{"formula": "NaP", "sg": "P212121", "case": "silicon dopant on a phosphorus site, 4a site, fractional coordinates 0.15, 0.18, 0.12, growth limit where the defect forms most readily", "xc": "r2SCAN with HSE06 band edges", "formation energy at the VBM for charge state +1 [eV]": 1.41, "formation energy at the VBM for charge state 0 [eV]": 1.57, "formation energy at the VBM for charge state -1 [eV]": 2.24}